Computed values

Sc4ZrAg in #123, +0.8% equibiaxial strain in (001)
functional: r2SCAN meta-GGA
density of states within about 0.2 eV of the Fermi level: 1.381 states/eV per atom
energy relative to the unstrained cell: 0.673 meV/atom
mean in-plane stress, positive in tension: 0.586 GPa

Ni2Ag2In5Bi in #156, -3% equibiaxial strain in (0001)
functional: DFT (PBEsol)
remark: doubtful
density of states within about 0.2 eV of the Fermi level: 0.465 states/eV per atom
energy relative to the unstrained cell: 12.85 meV/atom

In2AsP in #123, +1.5% shear, axes [001] and [110]
functional: r2SCAN meta-GGA
density of states within about 0.2 eV of the Fermi level: 0.550 states/eV per atom

MoCoNi2Si5 in #44
functional: DFT-LDA
density of states within about 0.2 eV of the Fermi level: 0.552 states/eV per atom

MnCuS2 in R-3m, on the lattice of MnPdS2
functional: DFT (PBEsol)
density of states within about 0.2 eV of the Fermi level: 0.433 states/eV per atom
mean Fermi velocity: 3.135 10⁵ m/s
spin polarisation near the Fermi level: -2.00 %
largest spin moment on one atom: 2.015 μB
orbital moment of the most magnetic element: 0.014 μB

Co2NiCu2 in C2/m
functional: optPBE-vdW
density of states within about 0.2 eV of the Fermi level: 1.037 states/eV per atom
spin polarisation near the Fermi level: -68.10 %
largest spin moment on one atom: 1.521 μB

V4ZnC2As in P-6m2, -1.5% uniaxial strain along [11-20]
functional: DFT (PBEsol)
density of states within about 0.2 eV of the Fermi level: 0.526 states/eV per atom
energy relative to the unstrained cell: 2.392 meV/atom
uniaxial stress, positive in tension: -4.489 GPa

HfRhIn5 in #123
functional: HSE06 hybrid DFT
density of states within about 0.2 eV of the Fermi level: 0.337 states/eV per atom
shear modulus (Hill average): 37.32 GPa
Young's modulus (Hill average): 98.91 GPa
elastic constant C11: 159.9 GPa
elastic constant C12: 50.33 GPa
elastic constant C13: 68.90 GPa

fcc Ir, -1.5% equibiaxial strain in (110)
functional: MN12-SX
density of states within about 0.2 eV of the Fermi level: 0.614 states/eV per atom
mean Fermi velocity: 10.85 10⁵ m/s

FeSe in #194
functional: DFT-LDA
density of states within about 0.2 eV of the Fermi level: 1.144 states/eV per atom
mean Fermi velocity: 2.561 10⁵ m/s
spin polarisation near the Fermi level: -35.12 %
largest spin moment on one atom: 1.777 μB

InB3PBi3 in #25
functional: SCAN+rVV10
density of states within about 0.2 eV of the Fermi level: 0.199 states/eV per atom

NaTaF3 in Imma
functional: DFT (PBEsol)
remark: doubtful: a missing or small moment may come from starting with too little spin, or none
density of states within about 0.2 eV of the Fermi level: 0.360 states/eV per atom

CsMg2Cu2As3 in Pmmm, at 0.5 GPa
functional: r2SCAN meta-GGA
density of states within about 0.2 eV of the Fermi level: 0.467 states/eV per atom

Sc2CS in #115
functional: AM05
density of states within about 0.2 eV of the Fermi level: 0.144 states/eV per atom

LaSc2Si4 in #71, -1.5% equibiaxial strain in (001)
functional: HSE06 hybrid DFT
density of states within about 0.2 eV of the Fermi level: 0.310 states/eV per atom

PuSn3 in #221
functional: HSE06 hybrid DFT
remark: not the ground state
density of states within about 0.2 eV of the Fermi level: 0.753 states/eV per atom
spin polarisation near the Fermi level: 41.32 %
shear modulus (Hill average): 31.28 GPa
Young's modulus (Hill average): 80.86 GPa
elastic constant C11: 90.66 GPa
elastic constant C12: 51.99 GPa